Simulation summary

VNb4TaN6 in No. 174 (-1% [1-100] uniaxial strain) was studied in CHGNet 0.3.0 (machine-learned potential), where its energy difference ΔE with respect to the unstrained lattice equals -0.259 meV atom⁻¹ and its axial stress under uniaxial loading (tensile positive) equals -0.063 GPa.